Simulation summary

crystal; system; functional; remark; defect-induced initial-state Zn 2p CLS of a single atom at 2.8 Å from the centre of the defect [eV]; defect-induced initial-state Zn 2p CLS of a single atom at 2.9 Å from the centre of the defect [eV]; defect-induced initial-state Al 2p CLS of a single atom at 3.1 Å from the centre of the defect [eV]; defect-induced initial-state In 3d CLS of a single atom at 3.3 Å from the centre of the defect [eV]; defect-induced initial-state O 1s CLS of a single atom at 3.3 Å from the centre of the defect [eV]; defect-induced initial-state In 3d CLS of a single atom at 3.5 Å from the centre of the defect [eV]
amorphous Al2O3 film on amorphous In3GaZn2O8; "In vacancy with added H (charge 0; 1.7 Å into the amorphous In3GaZn2O8 from the interface; nearest its centre are H at 0.6 Å, O at 1.4 Å and O at 1.6 Å) in a stack"; PBEsol on HSE06 geometries; "atoms' shifts narrowly missed their lab check; one small model of the interface"; -0.11; 0.03; 0.10; 0.16; 0.06; -0.03